Calculated properties

r²SCAN gives a Zn atom (neighbours O at 1.90, 2.04 and 2.12 Å; H at 1.66 Å; nearest metal Ga at 2.79 Å; 1.66 Å from the defect) at an O vacancy holding one H (charge +1; as H on metal; the missing O was bonded to 1 In and 3 Zn; nearest metals Zn at 1.9 Å, Zn at 1.9 Å, Zn at 2.3 Å, In at 2.4 Å and Ga at 3.6 Å) in non-crystalline InGaZnO$_{4}$ formed by cooling at 270 kelvin per picosecond (remark: not checked against measurements; a learned potential made the glass; without the cell's charged background, about 0.2 eV higher per unit of positive charge; with the core hole its sign may differ) a Zn 1s XPS binding energy shift (initial-state approximation) referenced to the mean of all Zn sites in the defect-free film of 1.22 eV and an initial-state Zn 1s core-level binding energy shift relative to the same atom in the defect-free structure of 0.96 eV.